Calculated properties

With HSE06+SOC, we obtain for an In0.75Ga0.25As/In0.5Ga0.5As0.5P0.5 heterostructure, pseudomorphic on In0.5Al0.5As(001) an electron barrier from the first layer into the second of 0.384 eV, a hole barrier from the first layer into the second of 0.199 eV, a computed first layer's gap of 0.450 eV and a computed second layer's gap of 1.03 eV.
With r2SCAN+rVV10 with HSE06 band edges, we obtain for hexagonal InN(11-20) on orthorhombic AlInN2(010) [wurtzite (10-10)], coincidence cell 2 a valence offset (film less substrate) of 0.564 eV and a conduction offset (film less substrate) of -1.27 eV.